Computed values

Q: What does DD-r2SCAN give for an Y substitutional on Hf paired with a Ti substitutional on Hf in m-HfO2 (in its lowest form at each charge) (remark: not checked against measurements)?
A: The lowest principal elastic dipole moment at charge -1 and EF = Ev (positive sign: defect expands the lattice) is -1.6 eV, the second-largest principal value of the elastic dipole tensor Pij at q = -1 with the Fermi level at the valence band edge (positive sign for expansion) is 3.9 eV and the largest principal value of the elastic dipole tensor in charge state -1 with the Fermi level at the VBM (positive for lattice expansion) is 9.1 eV.

Task: estimate the DD-r2SCAN result for a vacancy on the In sublattice paired with a Se substitutional on P in indium phosphide (InP) (in its lowest form at each charge).
Answer: lowest principal elastic dipole moment at charge -1 and EF = Ev (positive sign: defect expands the lattice) -7.3 eV, second-largest principal value of the elastic dipole tensor Pij at q = -1 with the Fermi level at the valence band edge (positive sign for expansion) -3.4 eV and largest principal value of the elastic dipole tensor in charge state -1 with the Fermi level at the VBM (positive for lattice expansion) -3.3 eV

Q: What does DD-r2SCAN give for a Sb substitutional on Ga in CuAu-type GaInAs2 (an ordered alloy, in its lowest form at each charge) (remark: not checked against measurements)?
A: The lowest principal elastic dipole moment at charge +1 and EF = Ev (positive sign: defect expands the lattice) is 5.9 eV, the second-largest principal value of the elastic dipole tensor Pij at q = +1 with the Fermi level at the valence band edge (positive sign for expansion) is 9.5 eV and the largest principal value of the elastic dipole tensor in charge state +1 with the Fermi level at the VBM (positive for lattice expansion) is 9.5 eV.

Q: What does HSE06 give for As on N's site next to Mn on Ga's site in wurtzite GaN in P63mc (in its lowest form at each charge) (remark: not checked against measurements)?
A: The lowest principal elastic dipole moment at charge +1 and EF = Ev (positive sign: defect expands the lattice) is 12.7 eV, the second-largest principal value of the elastic dipole tensor Pij at q = +1 with the Fermi level at the valence band edge (positive sign for expansion) is 18.8 eV and the largest principal value of the elastic dipole tensor in charge state +1 with the Fermi level at the VBM (positive for lattice expansion) is 26.0 eV.